Simulation summary

PET-MAD-S 1.6+D3(BJ) (machine-learned potential) run on In4Ga2Se5S (space group P3m1), +2.4% strain along the [1-100] axis, no transverse cell relaxation finished: strain energy Es = 3.676 meV per atom, σ (uniaxial, tension positive) = 1.775 GPa